Simulation summary

r²SCAN predicts that helium hopping between interstitial positions in tetragonal TiAlN₂ in I4₁/amd, #141 (at the highest saddle for diffusion along [001], He next to 2 Al and 2 Ti and 3 N) has a He Bader charge of -0.13 e and a He Bader volume of 3.3 Å^3.

r2SCAN+rVV10 gives one He atom in a-Sc₂O₃ (at one cell's bottleneck, in a ring of 4 Sc and 4 O atoms, centred 1.5 Å from the nearest atom of the undisturbed glass, closest contact He to O 2.04 Å, at the transition state) (remark: a learned potential made the glass) a net Bader charge of the helium atom of -0.05 e, a maximum host-atom displacement of 0.58 Å and a deformation energy of the glass of 0.37 eV.